Calculations on ordered W₀.₇₅Mo₀.₂₅O₃ (P4) (biaxial ε∥ = -3.6%, (100) plane) with DFT-PBEsol (remark: doubtful) yield a mh* (harmonic average over directions) of 1.830 m_0.